| Formula | Space group | Method | Result |
|---|---|---|---|
| C14H13AgN2O10 | P-1 | r2SCAN+rVV10 | electrons per atom (filled shells, N 2p) 3.4; band centre from the valence band top (filled shells, N 2p) -4.79 eV; electrons per atom (filled shells, H 1s) 0.5; band centre from the valence band top (filled shells, H 1s) -6.98 eV |
| TaV5C6 | C2/m | r2SCAN meta-GGA | electrons per atom (filled shells, Ta 5d) 3.8; electrons per atom (filled shells, V 3d) 3.7; band centre from the Fermi level (filled shells, V 3d) -3.67 eV; electrons per atom (filled shells, C 2p) 3.3; band centre from the Fermi level (filled shells, C 2p) -4.55 eV |
| GeIrS | P21/c | r2SCAN meta-GGA | electrons per atom (filled shells, S 3p) 4.4; band centre from the valence band top (filled shells, S 3p) -4.43 eV |
| C20H24Cd2Cl4N2O4 | P-1 | r2SCAN+rVV10 | electrons per atom (filled shells, C 2p) 2.8; band centre from the valence band top (filled shells, C 2p) -5.40 eV; electrons per atom (filled shells, O 2p) 4.8; band centre from the valence band top (filled shells, O 2p) -4.08 eV; electrons per atom (filled shells, Cl 3p) 5.7; band centre from the valence band top (filled shells, Cl 3p) -2.17 eV |
| MnCoPtZn | F-43m | r2SCAN meta-GGA | electrons per atom (filled shells, Mn 3d) 5.6; band centre from the Fermi level (filled shells, Mn 3d) -2.99 eV; electrons per atom (filled shells, Co 3d) 7.9; band centre from the Fermi level (filled shells, Co 3d) -2.16 eV; electrons per atom (filled shells, Pt 5d) 9.2; band centre from the Fermi level (filled shells, Pt 5d) -3.93 eV |
| Y2AgF7 | R-3m | r2SCAN meta-GGA | electrons per atom (filled shells, Ag 4d) 10; band centre from the valence band top (filled shells, Ag 4d) -0.61 eV; electrons per atom (filled shells, Y 4d) 0.9; band centre from the valence band top (filled shells, Y 4d) -5.18 eV; electrons per atom (filled shells, F 2p) 5.6; band centre from the valence band top (filled shells, F 2p) -4.30 eV |
| Ca2InGaS5 | Cmc21 | r2SCAN meta-GGA | electrons per atom (filled shells, S 3p) 4.9; band centre from the valence band top (filled shells, S 3p) -1.86 eV |
| CaLaON | R3m | r2SCAN meta-GGA | electrons per atom (filled shells, La 5d) 1.6; band centre from the valence band top (filled shells, La 5d) -1.64 eV; electrons per atom (filled shells, La 4f) 0.2; band centre from the valence band top (filled shells, La 4f) -0.87 eV; electrons per atom (filled shells, O 2p) 5.1; band centre from the valence band top (filled shells, O 2p) -2.37 eV |